wurtzite GaN co-doped with Li (8.33% of cation sites) and Hf (16.7% of cation sites), fully relaxed, single Ga36Hf8Li4N48 SQS by HSE06 hybrid DFT (remark: not checked against measurements) → a-axis length 3.267 angstrom, cell length c 5.188 angstrom
low-density amorphous structure of InGaZnO4 at 4.75 grams per cubic centimetre, Ga atom (neighbours O at 1.80, 1.82, 1.86 and 1.88 Å; nearest metal Ga at 2.75 Å; 4.09 Å from the defect) at interstitial H (charge 0; as H on metal; nearest metals Zn at 1.6 Å, Ga at 3.5 Å, Ga at 4.1 Å, Ga at 4.2 Å and In at 4.4 Å) by HSE06 on r²SCAN geometries (remark: a learned potential made the glass; this form is never the stable one in HSE06) → local s spin magnetization inside the PAW sphere 0.000 electrons, α minus β p-electron population in the atom's PAW sphere 0.003 electrons, spin-up minus spin-down d occupation in the atom's PAW sphere 0.003 electrons
amorphous MgAl2O4, reaction Mg-O + H2O → Mg-OH + H-O of one molecule with one Mg-O bond, at one 2.27 Å bond picked for a low transition state, with the attacked Mg bonded to 5 O, and the leaving O to 2 Al and 2 Mg at angles of 86°, 89° and 127° to the bond by PBE0-D3(BJ) on r²SCAN+rVV10 geometries (remark: barely checked against measurements; a learned potential made the glass; other bonds change too; probably about 0.2 eV too low, to judge by coupled cluster on molecules; the search is unsure in glasses with a metal) → reaction barrier measured from the free molecule and the empty glass -0.17 eV
gaseous FeI3, name: iron triiodide by ωB97X-D3(BJ) → iron–iodine distance (centre to ligand) 2.440 angstrom, I–Fe–I angle 120 °
the reaction C6H6* → cyclo[CCHCHCHCHCH]* + H* on Mo(111) by r²SCAN+rVV10//rev-vdW-DF2 (remark: the same calculation in rev-vdW-DF2 missed its lab check) → energy barrier for the surface reaction from the adsorbed initial state 1.14 eV, Ea,app (from the gas-phase reactant) -1.13 eV
magnesium monoxide, vacancy-mediated Na diffusion on the Mg sublattice, path: the lowest for long-range travel, charge -3 by r2SCAN meta-GGA (remark: the pair may not be bound; not checked against measurements) → Em 1.76 eV
W (110), bare, reaction APTES → C9H22NO3Si* + H* (by C-H scission; APTES = (3-aminopropyl)triethoxysilane), surface cell area 1.13 nm² by optB88-vdW//r²SCAN+rVV10 (remark: r2SCAN+rVV10 missed its lab check on barriers) → activation barrier relative to the adsorbed state 0.49 eV, ETS relative to the separated reactants -2.05 eV
beta-trisilicon tetranitride, interstitial H complexed with interstitial H, charge -1, spin 1/2, about Cs symmetry, nucleus: Si with 4 N at 1.74 to 1.85 Å, with the most spin, mean of 2 alike by HSE06 hybrid DFT (remark: this charge is never the stable one; the isotropic part lacks core polarization) → A_iso(²⁹Si) -79.5 MHz, anisotropic ²⁹Si hyperfine constant b (A∥ = a + 2b) -24.1 MHz
the gas-phase reaction GeH3(SiH3) → GeH3 + SiH3 by a collision-limit estimate on r²SCAN-D4//PBE0-D3(BJ) (remark: not checked against measurements) → upper limit of log10 k∞ (k∞ in s⁻¹) at 200 °C -13.7, upper limit of log10 k∞ (k∞ in s⁻¹) at 300 °C -8.2, upper limit of log10 k∞ (k∞ in s⁻¹) at 400 °C -4.4
α-quartz silicon(IV) oxide, O-site Br, N↑ − N↓ equivalent to 1 μB at q = 0 and 0 μB at q = -1 by HISS (remark: such barriers missed their lab check, and real ones can be far lower) → classical electron trapping barrier from configuration-coordinate potential energy curves, defect charge 0 before capture 0.06 eV, Marcus electron-capture barrier, q = 0 0.00 eV, ΔEb for h⁺ capture (Marcus), initial charge state -1 1.81 eV
polar Pca2₁ phase of HfO2 with 3.12 cat.% Ba and compensating vacancies on 1.56% of O sites, (001)-oriented film, ε = -1% (biaxial), one Hf31BaO63 special quasirandom structure, monodomain, x1 along the long cell axis, x3 along P referenced to fluorite by r²SCAN+rVV10 (remark: not checked against measurements) → stiffness coefficient C44 98 GPa, stiffness coefficient C55 98 GPa, stiffness coefficient C66 136 GPa
single gas-phase pair of neutral P and Cs atoms, lowest electronic state found, classical scattering, repulsive part of the potential, vs. center-of-mass energy by scalar-relativistic CCSD(T) (remark: not checked against measurements) → momentum transfer cross-section σmt at a collision energy of 100 eV 4.76 Å², momentum transfer cross-section σmt at a collision energy of 300 eV 2.76 Å², momentum transfer cross-section σmt at a collision energy of 1000 eV 1.35 Å²
gas-phase reaction GeCl2(PH3) → GeCl2 + PH3 by ωB97M(2)//PBE0-D3(BJ) (remark: not checked against measurements) → ΔH_diss(298 K) of the bond 36.1 kJ/mol
Cu(111) with adsorbed CCCHCCO by RPBE//rev-vdW-DF2 (remark: the same calculation in rev-vdW-DF2 missed its lab check) → E_f [CH4(g)/H2O(g)/H2(g) reference] 10.69 eV
paired Mg_Ga and O_N substituents at the 180° DW on (21-30) in wz-GaN, an IDB* broken by a kink at every 2.5 cells, which steps forward by shifting these kinks along, carrying one defect of charge 0 on every 87 Å² of wall, placed at (0.333, 0.667, 0) and (-0.333, 0.333, 0) in the cell of the non-polar parent by LDA on r²SCAN+rVV10 geometries (remark: not checked against measurements) → highest overall energy barrier for domain-wall motion past the defect in the easier direction 1.427 eV, overall energy barrier for the domain wall to pass the defect, harder direction 1.463 eV, pristine-wall migration barrier for the same area of wall 1.146 eV
bare C54-TiSi2(001), C atom (bonded to H and 2 C) of intact adsorbed acetylacetone (enol), coverage 0.64 per nm² by r²SCAN+rVV10 (remark: the thin slab distorts; the surface is metastable, as it has a lower form) → internuclear distance of the carbon-hydrogen bond 1.09 angstrom, minimum C–C bond length 1.35 angstrom, largest bonded C–C distance 1.49 angstrom, height h above the top non-H atom of the adsorbate-free slab 3.1 angstrom
monoclinic HfO2(-111) hydroxylated with 2.3 terminal OH, 2.3 bridging OH and 2.3 H2O per nm², etch step *Hf + *OH + HCl(g) + H2O(g) → *Hf-Cl + H2O(g) + H2O(g) (HCl turning OH into H2O, with H2O as the proton's relay), 1.31 nm² supercell by r²SCAN+rVV10 (remark: not checked against measurements) → pre-reaction coadsorption energy of both molecules, negative when bound -1.42 eV, ΔE (separated reactants → separated products) -0.42 eV, reaction energy to the adsorbed products, referenced to the separated reactants, excluding desorption -2.05 eV, total desorption energy of both volatile products 1.63 eV
Ru (0001), bare, reaction Ru(tmm)(CO)3 → C7H5O3Ru* + H* (by C-H scission; Ru(tmm)(CO)3 = tricarbonyl(trimethylenemethane)ruthenium) at a full inhibitor layer of butylamine (bound by BuNH2 → C4H10N* + ½ H2; 2.5 per nm²), surface cell area 1.57 nm², p = 10 Pa by transition-state theory on optB88-vdW//r²SCAN+rVV10 (remark: not checked against measurements; the inhibitors move aside, over an unknown barrier; with estimated vibrations) → Arrhenius activation energy for reaction from the adsorbed state (250 °C) 0.59 eV, log10 of the forward rate constant from the adsorbed state (s⁻¹) at 250 °C 6.8, log10 of the back-reaction rate constant in s⁻¹ at 250 °C 9.0, log10 of the reactive sticking coefficient at 250 °C -4.1
TiAlN2 in I41/amd, Zn migration by the vacancy mechanism, an ordered alloy, on N's site, paired with a vacancy of N by r2SCAN meta-GGA (remark: this method missed its lab check; diffusion in real samples may be far faster) → activation energy for diffusion including the vacancy formation energy relative to N2 6.72 eV
hexagonal La2O3 in P-3m1, Si on La's site next to a vacancy of La, charge -2, atom: Si with 4 O at 1.64 to 1.67 Å, part of the defect by PBEsol ΔSCF on r²SCAN geometries (remark: such values missed their lab check; the frozen core may make Si's shifts 10 to 20% too large) → Si 2p core-level shift with respect to Si_La in the +1 charge state -0.48 eV
amorphous indium-gallium oxide (3:1 In:Ga), In atom (neighbours O at 2.12, 2.13, 2.22, 2.27 and 2.44 Å; H at 1.88 Å; nearest metal In at 3.14 Å; 1.88 Å from the defect) at an O vacancy holding one H (charge +1; as H on metal; the missing O was bonded to 4 In; nearest metals In at 2.0 Å, In at 2.4 Å, In at 2.5 Å, In at 2.6 Å and In at 3.2 Å) by r²SCAN ΔSCF (remark: not checked against measurements; a learned potential made the glass; without the cell's charged background, about 0.2 eV higher per unit of positive charge) → In 3d BE shift vs. mean In BE of the defect-free film 0.17 eV
gas-phase dissociative electron attachment e⁻ + Si(NEt2)(OMe)3 → Si(OMe)3 + NEt2⁻ by PBE0-D3(BJ)//ωB97X-D3(BJ) (remark: not checked against measurements) → thermodynamic threshold (T = 0 K) 3.54 eV
indium monophosphide, P-site Se, q = +1 by HSE06 hybrid DFT → distance between Se and its 4 nearest In neighbours 2.73 angstrom, Se–In stretching force constant for the 4 nearest In neighbors 3.0 eV/Å²
solid Ru(C6H4N)(C5H5) (C6H4N has SMILES [N-]=C=C1C=CC=C1), molecular crystal, space group P212121, 4 formula units per primitive cell, hypothetical packing copied from the Fe analogue by rev-vdW-DF2 (remark: this method missed its lab check on differences between like compounds; probably too high, as the crystal has no thermal expansion or disorder) → Δ_subS at 298 K and 1 bar 205 J/(mol K)
diffusion of the Cu self-interstitial along the (101)[010] symmetric tilt grain boundary in θ-CuAl2 by r2SCAN meta-GGA (remark: not checked against measurements; a lower structure of the clean boundary exists) → energy barrier to migration along [010] 0.97 eV, energy barrier to migration along [-101] 0.97 eV, minimum migration barrier over directions, relative to the bulk value 0.23 eV, migration barrier in the easiest direction minus the bulk's, plus the segregation energy -0.62 eV
cubic iridium in Fm-3m, #225, Cl trapped at a vacancy, exposed to Cl2 gas at 1 bar, equilibrium vacancy population, compound formation suppressed by PBEsol on rescaled r²SCAN geometries (remark: not checked against measurements) → log₁₀ solubility of Cl (Cl/host atomic ratio) at 100 °C -59.5, log₁₀ solubility of Cl (Cl/host atomic ratio) at 400 °C -34.5, log₁₀ solubility of Cl (Cl/host atomic ratio) at 800 °C -22.8
a 4-layer stack of InSe in AbbA CaaC AbbA BccB stacking, sites lettered from the bottom, anions in capitals by r²SCAN+rVV10 → perpendicular separation of neighbouring atomic planes across the gap between layers 1 and 2 from the bottom 3.128 angstrom, perpendicular separation of neighbouring atomic planes across the gap between layers 2 and 3 from the bottom 3.121 angstrom, perpendicular separation of neighbouring atomic planes across the gap between layers 3 and 4 from the bottom 3.126 angstrom
amorphous TiO2 with 4.1 OH per nm², HfCl4 adsorbed on a full inhibitor layer of acetylacetone (enol) (bound by Hacac + OH* → C5H7O2* + H2O; 2.0 per nm²), less one molecule per cell,, 1.46 nm² cell by r²SCAN+rVV10 (remark: not checked against measurements; a better pose may have been missed; one patch of a glass that a learned potential made) → energy of molecular adsorption, with negative values meaning bound -1.69 eV
(111)-oriented cubic L12 Al3Zr at a coverage of one chlorine adatom per cell, slab supercell with a 116 Å² surface area per side by PBEsol + Boltzmann transport (remark: the same calculation in r2SCAN missed its lab check on pure metals; a wider cell would probably scatter more) → diffuse scattering fraction 1 - p (0 for specular scattering) 0.591, one surface's contribution to (ρ − ρ0)d in a thick film 10.18 μΩ cm nm, σ_diff per defect 8.9 Å², Δ(ρt)/nd with nd in nm⁻² (clean surface as reference) 1.54 μΩ cm nm
gas-phase reaction Ru(CO)4(N2) → Ru(CO)3(N2) + CO by PBE0-D3(BJ) → Ru-C bond length to the leaving ligand in the reactant 1.948 angstrom, Wiberg-Mayer bond order to the leaving group (total) 0.78, relaxed force constant of the dissociating bond 217 N/m, net Bader charge on the leaving group in the reactant -0.18 e, vertical bond dissociation energy, electronic energy only 175 kJ/mol
gaseous B(NCO)3, name: tris(isocyanato)borane by ωB97M-V//ωB97X-D3(BJ) → nitrogen 2p content of the orbital vacated by vertical electron removal 63 %, oxygen 2p content of the orbital vacated by vertical electron removal 32 %, hole-orbital RMS radius (vertical ionisation) 2.3 angstrom
InF3(01-12) facet, ligand transfer F* + HCl → Cl* + HF, which hands Cl to a top In atom (originally bonded to 6 F), 1.17 nm² supercell by HSE06-D3(BJ)//r²SCAN+rVV10 (remark: not checked against measurements) → E_ads before reaction (negative = bound) -0.29 eV, ΔE (separated reactants → separated products) -0.44 eV, reaction energy to the adsorbed products, referenced to the separated reactants, excluding desorption -1.05 eV, product desorption energy 0.61 eV